Simulation summary

[HSE06//r2SCAN+rVV10] MgO(100), starting from the clean surface, with 5.7 O per nm² each exchanged for 2 Br, removal of one surface atom as MgBr2(g), surface unit cell of 1.41 nm² (remark: not checked against measurements; a rebuilt layer, which a real surface needn't reach; an upper bound): lowest-energy removal cost among the sites examined, any ligands taken off the surface = 2.07 eV